BaGa₄O₇ in No. 176 by DFT (r2SCAN) → C33 276.2 GPa, C44 64.59 GPa, Voigt-Reuss-Hill Poisson ratio ν_VRH 0.297, longitudinal sound velocity vl (polycrystalline) 6.528 km/s, S-wave velocity of the polycrystalline material 3.510 km/s, Debye temperature derived from elastic moduli 499.2 K
BaSrSbCl in No. 160 by DFT (PBEsol) → C33 23.54 GPa, C44 15.20 GPa, Voigt-Reuss-Hill Poisson ratio ν_VRH 0.292, longitudinal sound velocity vl (polycrystalline) 2.947 km/s, S-wave velocity of the polycrystalline material 1.598 km/s, Debye temperature derived from elastic moduli 161.2 K